We ran AM05 on ordered Ba0.5Sr0.5Cu2O2 (I-4m2) and found that its E_mix (ref. BaCu2O2 and SrCu2O2, both I41/amd) is 6.898 meV atom⁻¹.